Calculated properties

Within PET-MAD-S 1.6 (machine-learned potential), GaPt₂Sc (P6₃/mmc) is found to have an elastic tensor component C44 of 50.05 GPa, a Poisson's ratio (Hill) of 0.328, a longitudinal sound velocity v_l (polycrystalline) of 4.312 km s⁻¹, a transverse elastic wave velocity in the polycrystal of 2.180 km s⁻¹ and an elastic Debye temperature θ_D of 282.8 K.

Within r²SCAN, BiLuSr₂O₆ (Fm3̄m) is found to have a highest Γ-point phonon frequency of the simulation cell of 763.1 cm⁻¹.

Within PET-MAD-S 1.6 (machine-learned potential), VAu₃Te₄ (P4̄3m) is found to have a longitudinal sound velocity v_l (polycrystalline) of 2.458 km s⁻¹, a transverse elastic wave velocity in the polycrystal of 1.184 km s⁻¹ and an elastic Debye temperature θ_D of 127.1 K.

Within r²SCAN, Ge6Se5Te (C2/m) is found to have a calculated density of 5.767 g cm⁻³, an average distance from each atom to its closest neighbor of 2.776 Å, a cell length a of 6.949 Å, a lattice constant b of 12.10 Å, a c of 6.964 Å and a conventional-cell β of 109.6 deg.

Within GGA-PBEsol, IrSiSe (P2₁/c) is found to have a mean atomic volume of 17 A^3/atom.

WMo2Mn (F-43m) was studied in GGA-PBEsol, where its elastic tensor component C44 equals 115.8 GPa, its Poisson's ratio (Hill) equals 0.314, its longitudinal sound velocity v_l (polycrystalline) equals 6.010 km s⁻¹, its transverse elastic wave velocity in the polycrystal equals 3.130 km s⁻¹ and its elastic Debye temperature θ_D equals 430.4 K.

Within DFT-LDA, AlCr (Pm3̄m) (remark: not the ground state) is found to have a mean atomic volume of 13 A^3/atom.

SnTaZrS₆ (P3m1) was studied in rVV10 (remark: without LO-TO splitting), where its highest Γ-point phonon frequency equals 350 cm⁻¹.

PdTlRbF₃Br (Pm) (+2% (001) biaxial strain) was studied in HSE, where its calculated VBM–CBM gap equals 3.0 eV.

Within GGA-PBEsol, VRbOBr₄ (C2) is found to have a formation energy from the elements of -1.5 eV/atom.

GaFe₅ (C2/m) (ε = +2.4% along [010], all other strain components zero) was studied in DFT-LDA, where its total magnetic moment per atom equals 1.9 μB per atom.

RbLiNa2SeS (Imm2) was studied in MACE-MPA-0 (machine-learned potential), where its formation energy from the elements equals -1.0 eV/atom.

La2MnCoSi6 (Amm2) was studied in r²SCAN, where its mean atomic volume equals 17 A^3/atom.

WRu (R3) was studied in GGA-PBEsol, where its mean density of states in a window of roughly ±0.2 eV centred on E_F equals 0.939 states/eV per atom.

YGa4AlP6 (P3m1) was studied in DFT-LDA, where its mean atomic volume equals 21 A^3/atom.

BiSc₃SeTe₅ (Cm) was studied in r²SCAN+SOC (remark: doubtful), where its m_e* equals 0.65 mₑ.

ordered Ta₀.₅Nb₀.₅Co₃ (Fm3̄m) was studied in PET-OMat-S (machine-learned potential), where its formation energy from the elements equals -0.2 eV/atom.

Al2B6N5P3 (P3m1) was studied in r²SCAN, where its lowest zone-centre optic mode frequency (negative when imaginary) equals 94.93 cm⁻¹.

AgPdPtSb (F4̄3m) was studied in vdW-DF3-opt2, where its mean density of states in a window of roughly ±0.2 eV centred on E_F equals 0.402 states/eV per atom and its Fermi-surface average of v_F equals 7.120 10⁵ m/s.

PdRh (I4₁/amd) was studied in HISS, where its lowest zone-centre optic mode frequency (negative when imaginary) equals 113.2 cm⁻¹.

Within HISS, Sn₂Ag₃CuY₄ (Cm) is found to have a mean atomic volume of 23 A^3/atom.

Within r²SCAN, LaNiSn2Ge (I4mm) is found to have a formation energy from the elements of -0.6 eV/atom.

Within GGA-PBEsol, ordered W₀.₃₇₅Mo₀.₆₂₅ (C2) is found to have a bulk elastic modulus of 297 GPa.

BeZnCd2S2Se2 (Pm) was studied in MS0, where its m_e* equals 0.18 mₑ.

ordered InSe₀.₅S₀.₅ (P2/m) was studied in DFT-LDA (remark: doubtful: it relaxed to a cell whose proportions differ from the given one's by over 8%), where its mean atomic volume equals 23 A^3/atom.

Within HSE, TiRuCoGa (F-43m) (at 4 GPa) is found to have a lowest zone-centre optic mode frequency (negative when imaginary) of 239.5 cm⁻¹.

Within HSE, CdMnS2 (Pmm2) (remark: not the ground state) is found to have a lowest zone-centre optic mode frequency (negative when imaginary) of 40.31 cm⁻¹.

ordered Cd₀.₅Zn₀.₅Se (R3m) (+2% (0001) biaxial strain) was studied in r²SCAN, where its out-of-plane strain ε_⊥ for the (0001) orientation equals -1.491 %.

ordered KNa₀.₅Li₀.₅S₀.₅Se₀.₅ (Pmm2) was studied in PET-MAD-S 1.6+D3(BJ) (machine-learned potential), where its bulk elastic modulus equals 28 GPa.

NaKCs₂OI₂ (Immm) (-1.2% (001) biaxial strain) was studied in r²SCAN (remark: without LO-TO splitting), where its highest Γ-point phonon frequency equals 268 cm⁻¹.

ordered TiS₀.₅Se₀.₅Te (Pm) was studied in rSCAN (remark: doubtful: it includes the strain energy of another functional's geometry), where its formation energy from the elements equals -1.1 eV/atom.

GaAu₂Sc (Fm3̄m) was studied in PET-OMAD-S (machine-learned potential), where its Voigt–Reuss–Hill shear modulus equals 14.86 GPa, its Young's modulus (Voigt–Reuss–Hill average) equals 42.72 GPa, its elastic tensor component C11 equals 119.7 GPa, its elastic tensor component C12 equals 110.6 GPa, its elastic tensor component C44 equals 30.95 GPa and its Poisson's ratio (Hill) equals 0.437.